BaAg₃Au₂ (space group #191), Au-197 Moessbauer spectrometry by r2SCAN meta-GGA -> quadrupole splitting (Au) -2.53 mm/s, field gradient Vzz (Au) -23.9 ×10²¹ V/m², field gradient's asymmetry (Au) 0.00
AgIrF₇ (space group #62) by r2SCAN shifted to the HSE06 gap -> direct absorption at 589 nm 36 per μm
Tm₅Ir₃ (space group #193), Ir-193 Moessbauer spectrometry by r2SCAN meta-GGA -> quadrupole splitting (Ir) -1.81 mm/s, field gradient Vzz (Ir) -10.7 ×10²¹ V/m², field gradient's asymmetry (Ir) 0.78
AgPbMn₂Cl₈ (space group #2) by r2SCAN meta-GGA -> spin wave stiffness 152 meV Å², exchange stiffness 1.9 pJ/m
LaInTe₂ (space group #38) by HSE06 with spin–orbit coupling -> undoped Seebeck coefficient (c, 300 K) 25 μV/K
Zr₃IrZn₂ (space group #164) by r2SCAN meta-GGA -> field gradient Vzz (Ir) 2.95 ×10²¹ V/m², field gradient's asymmetry (Ir) 0.00, quadrupole coupling size (Ir) 58.1 MHz, highest NQR line (Ir) 29.1 MHz
Co₃Pt₂Ga₈ (space group #65) by r2SCAN meta-GGA -> universal anisotropy index 0.28
La₂AgSi₂ (space group #12) by r2SCAN meta-GGA -> nearest neighbours (Si–Si) 2.37 Å, nearest neighbours (Ag–Si) 2.57 Å, nearest neighbours (La–Si) 3.13 Å, nearest neighbours (La–Ag) 3.24 Å
ZnO (space group P63mc) by r2SCAN meta-GGA -> hole Frohlich coupling 2.22, hole polaron binding 159 meV
1L-Bi₂Se₃/1L-InSe by r2SCAN+rVV10 with HSE06 band edges (remark: this method failed a lab check: barrier for holes) -> hole barrier from the lower sheet into the upper -0.172 eV
LaMgAg (space group #189) by r2SCAN meta-GGA -> lowest plasmon 10.31 eV
IrBiP (space group #14), Ir-193 Moessbauer spectrometry by r2SCAN meta-GGA -> quadrupole splitting (Ir) 1.87 mm/s, field gradient Vzz (Ir) 11.5 ×10²¹ V/m², field gradient's asymmetry (Ir) 0.58
serrabrancaite (MnPO₄·H₂O) by r2SCAN+U -> rms displacement along one axis at 298 K (Mn) 0.073 Å, rms displacement along one axis at 298 K (H) 0.159 Å, rms displacement along one axis at 298 K (P) 0.070 Å, rms displacement along one axis at 298 K (O) 0.095 Å
CdGaON (space group #29), S substitutional on N (S_N), at the chemical potentials of the host's decomposition phases by r2SCAN with HSE06 band edges (remark: further charges may be stable) -> formation energy with Fermi level at valence band top (charge +1) -0.41 eV, formation energy with Fermi level at valence band top (charge 0) 1.23 eV
NbAl₃/Ga₂AsSb (001) interface by r2SCAN with HSE06 band edges (remark: this method failed its lab check) -> electron barrier 0.12 eV, hole barrier 0.29 eV
Y₃CuO₆ (space group #2), interstitial Y (Yᵢ) by r2SCAN with HSE06 band edges (remark: further charges may be stable) -> transition level below conduction band (+2/+1) 0.17 eV
Sr₂MgPd₄Sb₃ (space group #115) by r2SCAN meta-GGA -> elastic constant (C44) 14.2 GPa
SrMn2O6 (space group P-31m) by r2SCAN+U -> lowest plasmon 5.41 eV
4H-SnS2 (space group P63mc), holes by HSE06 with spin–orbit coupling -> Seebeck coefficient at 300 K (doping 1e+18 per cm³) 728 μV/K, Seebeck coefficient at 300 K (doping 1e+19 per cm³) 529 μV/K, Seebeck coefficient at 300 K (doping 1e+20 per cm³) 332 μV/K, Seebeck coefficient at 300 K (doping 1e+21 per cm³) 149 μV/K
Ge₃TeSe₂ (space group #156), F substitutional on Se (F_Se), 1c site (2/3, 1/3, 0.12) by HSE06 hybrid DFT (remark: further charges may be stable) -> transition level above valence band (+1/-1) 0.64 eV, transition level below conduction band (+1/-1) 0.06 eV
rhombohedral Bi₂Se₃ (space group #166) by HSEsol -> energy of formation -0.40 eV per atom [lab value: formation enthalpy = -140.2 kJ/mol (298 K)]
NbPt₁₂In₃ (space group #123) by r2SCAN meta-GGA -> field gradient Vzz (Nb) 0.09 ×10²¹ V/m², quadrupole coupling size (Nb) 0.680 MHz, highest NQR line (Nb) 0.113 MHz
orthorhombic Bi₂SiO₅ (100)/monoclinic YTaO₄ (001) heterojunction by r2SCAN+rVV10 with HSE06 band edges (remark: this method missed its lab check) -> valence offset (film less substrate) 0.09 eV, conduction offset (film less substrate) -1.89 eV
Ge₂As₂Te₅ (space group #164), electron carriers by r2SCAN with spin–orbit coupling (remark: The undoped crystal's own electrons and holes change the coefficient by 10 μV/K or more up to 10¹⁸ per cm³ at 300 K, up to 10¹⁹ at 600 K and up to 10²⁰ at 900 K, and the second set's often at heavier doping and lower temperature too. Those values, of which some even have their sign reversed, hang on the gap, and on giving electrons and holes the same relaxation time. r2SCAN usually makes a gap too narrow. HSE06 gives these bands a gap of 0.37 eV) -> Seebeck coefficient at 900 K (doping 1e+18 per cm³) -17 μV/K, Seebeck coefficient at 900 K (doping 1e+19 per cm³) -45 μV/K